tetragonal Nb2PtSi2 in No. 127, Pt-site Co (CoPt), 1 in 6 | optPBE-vdW | density of states within about 0.4 eV of the Fermi level 0.569 states/eV per atom
Bi5SbSe3Te6, freestanding sheet | DFT (LDA) (remark: doubtful) | electron affinity 5.04 eV